tetragonal MnCuAs (space group P4/nmm) by DFT-r2SCAN → formation energy -0.2 eV per atom
MgCrN2 (space group P63/mmc), no spin by DFT-r2SCAN → formation energy -0.8 eV per atom